Calculated properties

Compound; Case; Theory; Remark; Result
methylated a-SiO2 (SiOCH model) with 2.8 Si-CH3 and 1.4 OH per nm²; "reaction [C4H10O3P]* + Ru(PhEt)(Et-chd) → [C4H10O3P]Ru(PhEt)* + Et-chd (Ru(PhEt)(Et-chd) = (1-ethyl-1,4-cyclohexadiene)(ethylbenzene)ruthenium) at a full inhibitor layer of butylphosphonic acid (bound by BuPO3H2 + OH* → PC4H10O3* + H2O; 0.7 per nm²), supercell area 1.45 nm², p_gas = 10 Pa"; transition-state theory on optB88-vdW//r2SCAN+rVV10; "not checked against measurements; from a constrained structure, not a true saddle; one patch of a glass that a learned potential made; the constraint may raise the top; the products lie above the transition state; the slab may have a lower form; with estimated vibrations"; "log10 of the net rate per site in s⁻¹ at 150 °C, ignoring competing reactions -27.6; log10 of the net rate per site in s⁻¹ at 250 °C, ignoring competing reactions -22.3; log10 of the net rate per site in s⁻¹ at 350 °C, ignoring competing reactions -18.7"
amorphous Al2O3 surface bearing 7.2 OH groups per nm²; "reaction [C6H5S]* + Mo(CO)6 → [C6H5S]Mo(CO)5* + CO at a full inhibitor layer of benzenethiol (bound by PhSH + OH* → C6H5S* + H2O; 2.7 per nm²), less one molecule per cell,, supercell area 1.11 nm², p_gas = 10 Pa"; transition-state theory on HSE06-D3(BJ)//r2SCAN+rVV10; "not checked against measurements; one patch of a glass that a learned potential made; the slab has a lower form; with estimated vibrations"; "log10 of the net rate per site in s⁻¹ at 150 °C, ignoring competing reactions -4.9; log10 of the net rate per site in s⁻¹ at 250 °C, ignoring competing reactions -4.1; log10 of the net rate per site in s⁻¹ at 350 °C, ignoring competing reactions -3.5"
Pt(111) (clean surface); "reaction Ru(C6H6)(chd) → C12H13Ru* + H* (by C-H scission; Ru(C6H6)(chd) = (benzene)(1,3-cyclohexadiene)ruthenium), supercell area 1.07 nm², p_gas = 10 Pa"; transition-state theory on rev-vdW-DF2//r2SCAN+rVV10; "this method missed its lab check on sticking probabilities; a lower, reacted state exists; its electronic state is in doubt; the saddle may be that of another motion"; "log10 of the net rate per site in s⁻¹ at 150 °C, ignoring competing reactions 4.2; log10 of the net rate per site in s⁻¹ at 250 °C, ignoring competing reactions 4.1; log10 of the net rate per site in s⁻¹ at 350 °C, ignoring competing reactions 4.0; log10 of the net rate per site in s⁻¹ at 450 °C, ignoring competing reactions 3.6"
Ru(0001) (clean surface); "reaction SiMe2(C2H4CF3)(NMe2) → C7H15F3NSi* + H* (by C-H scission; SiMe2(C2H4CF3)(NMe2) = (dimethylamino)dimethyl(3,3,3-trifluoropropyl)silane), supercell area 1.01 nm², p_gas = 10 Pa"; transition-state theory on r2SCAN+rVV10; "this method missed its lab check on sticking probabilities; assumes that the H is carried off; crowded by its periodic images"; "log10 of the net rate per site in s⁻¹ at 150 °C, ignoring competing reactions 4.3; log10 of the net rate per site in s⁻¹ at 250 °C, ignoring competing reactions 4.2; log10 of the net rate per site in s⁻¹ at 350 °C, ignoring competing reactions 4.2; log10 of the net rate per site in s⁻¹ at 450 °C, ignoring competing reactions 4.1"
non-crystalline Si3N4 with 4.3 surface NH2 and 4.3 surface NH per square nanometer; "reaction [C2H3O2]* + Ru(EtCp)(NC4H4) → EtCp* + [C2H3O2]Ru(NC4H4) (Ru(EtCp)(NC4H4) = (ethylcyclopentadienyl)(pyrrolyl)ruthenium) at a full inhibitor layer of acetic acid (bound by AcOH + NH2* → C2H3O2* + NH3; 4.3 per nm²), supercell area 1.16 nm², p_gas = 10 Pa"; transition-state theory on rev-vdW-DF2//r2SCAN+rVV10; "not checked against measurements; from a constrained structure, not a true saddle; its edge-sharing tetrahedra may be unusually reactive; one patch of a glass that a learned potential made; the final products' energy is unknown; the slab has a lower form; with estimated vibrations"; "log10 of the net rate per site in s⁻¹ at 150 °C, ignoring competing reactions -58.5; log10 of the net rate per site in s⁻¹ at 250 °C, ignoring competing reactions -47.6; log10 of the net rate per site in s⁻¹ at 350 °C, ignoring competing reactions -40.3"
amorphous HfO2 with 6.7 OH per nm²; "reaction O-[C3H9Si]* + Hf(NMe2)4 → O-Hf(NMe2)3* + [C3H9Si]NMe2 (Hf(NMe2)4 = tetrakis(dimethylamido)hafnium) at a full inhibitor layer of (dimethylamino)trimethylsilane (bound by SiMe3(NMe2) + H* → SiC3H9* + C2H7N; 2.5 per nm²), 1.19 nm² cell, gas at 10 Pa"; transition-state theory on HSE06-D3(BJ)//r2SCAN+rVV10; "not checked against measurements; an unconfirmed saddle; one patch of a glass that a learned potential made; other bonds change too; with estimated vibrations"; "log10 of the net rate per site in s⁻¹ at 150 °C, ignoring competing reactions -17.5; log10 of the net rate per site in s⁻¹ at 250 °C, ignoring competing reactions -15.2; log10 of the net rate per site in s⁻¹ at 350 °C, ignoring competing reactions -13.6"
bare W(110); "reaction Ru(EtCp)2 → Ru(EtCp)* + EtCp* (Ru(EtCp)2 = bis(ethylcyclopentadienyl)ruthenium) at a full inhibitor layer of acetic acid (bound by AcOH → C2H3O2* + ½ H2; 7.4 per nm²), 1.48 nm² cell, gas at 10 Pa"; transition-state theory on r2SCAN+rVV10; "not checked against measurements; a surface atom is drawn up, over an unknown barrier; from a constrained structure, not a true saddle; its electronic state is in doubt; the final products' energy is unknown; the inhibitors move aside, over an unknown barrier; with estimated vibrations"; "log10 of the net rate per site in s⁻¹ at 150 °C, ignoring competing reactions -118.8; log10 of the net rate per site in s⁻¹ at 250 °C, ignoring competing reactions -96.4; log10 of the net rate per site in s⁻¹ at 350 °C, ignoring competing reactions -81.2"
bare Cu(111); "reaction [C6H6N]* + CoCp2 → C5H5* + [C6H6N]Co(C5H5) (CoCp2 = bis(cyclopentadienyl)cobalt) at a full inhibitor layer of aniline (bound by aniline → C6H6N* + ½ H2; 5.4 per nm²), less one molecule per cell,, 1.48 nm² cell, gas at 10 Pa"; transition-state theory on r2SCAN+rVV10; "not checked against measurements; a lower path may exist; an inhibitor lifts off the surface, over an unknown barrier; from a constrained structure, not a true saddle; the final products' energy is unknown; with estimated vibrations"; "log10 of the net rate per site in s⁻¹ at 150 °C, ignoring competing reactions -35.1; log10 of the net rate per site in s⁻¹ at 250 °C, ignoring competing reactions -28.7; log10 of the net rate per site in s⁻¹ at 350 °C, ignoring competing reactions -24.3"
NH-terminated TiN(111) (a full NH monolayer on the sites of the next N layer); reaction N-H* + HfCl4 → N-HfCl3* + HCl, supercell area 0.93 nm², p_gas = 10 Pa; transition-state theory on r2SCAN+rVV10; this method missed its lab check on sticking probabilities; "log10 of the net rate per site in s⁻¹ at 150 °C, ignoring competing reactions 4.2; log10 of the net rate per site in s⁻¹ at 250 °C, ignoring competing reactions 4.1; log10 of the net rate per site in s⁻¹ at 350 °C, ignoring competing reactions 4.1; log10 of the net rate per site in s⁻¹ at 450 °C, ignoring competing reactions 4.0"
clean C54-TiSi2(001) surface; reaction pyridine → C5H4N* + H* (by C-H scission), supercell area 1.57 nm², p_gas = 10 Pa; transition-state theory on rev-vdW-DF2//r2SCAN+rVV10; "this method missed its lab check on sticking probabilities; assumes that the H is carried off; other bonds change too; the slab has a lower form"; "log10 of the net rate per site in s⁻¹ at 150 °C, ignoring competing reactions 4.5; log10 of the net rate per site in s⁻¹ at 250 °C, ignoring competing reactions 4.4; log10 of the net rate per site in s⁻¹ at 350 °C, ignoring competing reactions 4.4; log10 of the net rate per site in s⁻¹ at 450 °C, ignoring competing reactions 4.3"